Simulation summary

1. β-Si$_3$N$_4$, $\mathrm{Fe_{i}}$ defect, charge +1, 3 unpaired electrons, no free-carrier scattering, 1e20 defects/cm³, averaged over directions: r²SCAN + T-matrix and Boltzmann transport (remark: this method missed its lab check on dopants that give free carriers; the defect's scattering is probably a little low; leaves out scattering by the defect's spin or reorientation; this method makes the pure crystal's conductivity far too high) lattice thermal conductivity κ$_L$ at 200 K 225 W/(m K), lattice thermal conductivity κ$_L$ at 400 K 104 W/(m K), lattice thermal conductivity κ$_L$ at 600 K 65.9 W/(m K)
2. 4H-SiC, $\mathrm{Li_{C}}$ defect, 4H polytype, quasi-cubic (k) C site, charge +3, Li relaxed off the site, like an interstitial beside a vacancy, no free-carrier scattering, 1e20 defects/cm³, averaged over directions: r²SCAN + T-matrix and Boltzmann transport (remark: this method missed its lab check on dopants that give free carriers; the defect's scattering is probably a little low) lattice thermal conductivity κ$_L$ at 200 K 278 W/(m K), lattice thermal conductivity κ$_L$ at 400 K 124 W/(m K), lattice thermal conductivity κ$_L$ at 600 K 86.3 W/(m K)
3. bixbyite In2O3 (space group Ia-3), interstitial Fe, charge +2, 4 unpaired electrons, no free-carrier scattering, 1e20 defects/cm³: PBEsol (partly with r²SCAN force constants) + T-matrix and Boltzmann transport (remark: the same calculation in r2SCAN missed its lab check on dopants that give free carriers; the defect's scattering is probably a little low; leaves out scattering by the defect's spin or reorientation; may not be converged in the phonon mesh; rough, as an atom is too loosely held to be harmonic) lattice thermal conductivity κ$_L$ at 200 K 10.3 W/(m K), lattice thermal conductivity κ$_L$ at 400 K 6.05 W/(m K), lattice thermal conductivity κ$_L$ at 600 K 4.52 W/(m K)
4. wurtzite AlN (space group P63mc), interstitial Zn, neutral, 1e20 defects/cm³, averaged over directions: HSE06 (partly with r²SCAN force constants) + T-matrix and Boltzmann transport (remark: the same calculation in r2SCAN missed its lab check) lattice thermal conductivity κ$_L$ at 200 K 155 W/(m K), lattice thermal conductivity κ$_L$ at 400 K 91.0 W/(m K), lattice thermal conductivity κ$_L$ at 600 K 68.0 W/(m K)
5. GaAs, $\mathrm{H_{As}}$ defect, charge +2, H relaxed off the site, no free-carrier scattering, 1e20 defects/cm³: r²SCAN + T-matrix and Boltzmann transport (remark: this method missed its lab check on dopants that give free carriers; the defect's scattering is probably a little low; rough, as an atom is too loosely held to be harmonic) lattice thermal conductivity κ$_L$ at 200 K 18.0 W/(m K), lattice thermal conductivity κ$_L$ at 400 K 11.7 W/(m K), lattice thermal conductivity κ$_L$ at 600 K 8.93 W/(m K)
6. ZnInGaO$_4$ (space group R3m, No. 160), $\mathrm{Si_{Zn}}$ defect, ordered model, charge +2, no free-carrier scattering, 1e20 defects/cm³, averaged over directions: PBEsol (partly with r²SCAN force constants) + T-matrix and Boltzmann transport (remark: the same calculation in r2SCAN missed its lab check on dopants that give free carriers; the defect's scattering is probably a little low; the real, disordered material conducts heat much less well) lattice thermal conductivity κ$_L$ at 200 K 26.8 W/(m K), lattice thermal conductivity κ$_L$ at 400 K 12.9 W/(m K), lattice thermal conductivity κ$_L$ at 600 K 8.53 W/(m K)
7. corundum (Al$_2$O$_3$), $\mathrm{Y_{Al}}$ defect, neutral, 1e20 defects/cm³, averaged over directions: r²SCAN + T-matrix and Boltzmann transport (remark: this method missed its lab check) lattice thermal conductivity κ$_L$ at 200 K 45.2 W/(m K), lattice thermal conductivity κ$_L$ at 400 K 21.1 W/(m K), lattice thermal conductivity κ$_L$ at 600 K 14.5 W/(m K)
8. GaN, $\mathrm{Fe_{Ga}}$ defect, neutral, 5 unpaired electrons, 1e20 defects/cm³, averaged over directions: HSE06 (partly with r²SCAN force constants) + T-matrix and Boltzmann transport (remark: the same calculation in r2SCAN missed its lab check; leaves out scattering by the defect's spin or reorientation) lattice thermal conductivity κ$_L$ at 200 K 359 W/(m K), lattice thermal conductivity κ$_L$ at 400 K 157 W/(m K), lattice thermal conductivity κ$_L$ at 600 K 99.9 W/(m K)
9. AlAs, $\mathrm{N_{As}}$ defect, neutral, 1e20 defects/cm³: r²SCAN + T-matrix and Boltzmann transport (remark: this method missed its lab check) lattice thermal conductivity κ$_L$ at 200 K 67.2 W/(m K), lattice thermal conductivity κ$_L$ at 400 K 37.6 W/(m K), lattice thermal conductivity κ$_L$ at 600 K 26.4 W/(m K)
10. C (space group Fd-3m, No. 227), $\mathrm{B_{i}}$ defect, neutral, 1 unpaired electron, 1e20 defects/cm³: HSE06 (partly with r²SCAN force constants) + T-matrix and Boltzmann transport (remark: the same calculation in r2SCAN missed its lab check; leaves out scattering by the defect's spin or reorientation; from a small supercell, whose images affect the defect strongly) lattice thermal conductivity κ$_L$ at 200 K 1400 W/(m K), lattice thermal conductivity κ$_L$ at 400 K 560 W/(m K), lattice thermal conductivity κ$_L$ at 600 K 459 W/(m K)
11. beta-Ga2O3 (space group C2/m), N on O's site, threefold (two tetrahedral Ga neighbors) O site, neutral, 1 unpaired electron, 1e20 defects/cm³, averaged over directions: r²SCAN + T-matrix and Boltzmann transport (remark: this method missed its lab check; leaves out scattering by the defect's spin or reorientation) lattice thermal conductivity κ$_L$ at 200 K 30.9 W/(m K), lattice thermal conductivity κ$_L$ at 400 K 13.2 W/(m K), lattice thermal conductivity κ$_L$ at 600 K 8.49 W/(m K)
12. GaP, $\mathrm{Zn_{Ga}}$ defect, charge -1, no free-carrier scattering, 1e20 defects/cm³: r²SCAN + T-matrix and Boltzmann transport (remark: this method missed its lab check on dopants that give free carriers; the defect's scattering is probably a little low) lattice thermal conductivity κ$_L$ at 200 K 148 W/(m K), lattice thermal conductivity κ$_L$ at 400 K 66.0 W/(m K), lattice thermal conductivity κ$_L$ at 600 K 40.4 W/(m K)
13. cubic BAs (space group F-43m, No. 216), boron vacancies, charge -3, no free-carrier scattering, 1e20 defects/cm³: r²SCAN + T-matrix and Boltzmann transport (remark: this method missed its lab check on dopants that give free carriers; a lower structure may have been missed; this charge state may not be the stable one) lattice thermal conductivity κ$_L$ at 200 K 157 W/(m K), lattice thermal conductivity κ$_L$ at 400 K 92.6 W/(m K), lattice thermal conductivity κ$_L$ at 600 K 72.8 W/(m K)
14. InP, $\mathrm{Fe_{In}}$ defect, neutral, 5 unpaired electrons, 1e20 defects/cm³: r²SCAN + T-matrix and Boltzmann transport (remark: this method missed its lab check; leaves out scattering by the defect's spin or reorientation) lattice thermal conductivity κ$_L$ at 200 K 51.5 W/(m K), lattice thermal conductivity κ$_L$ at 400 K 27.6 W/(m K), lattice thermal conductivity κ$_L$ at 600 K 17.9 W/(m K)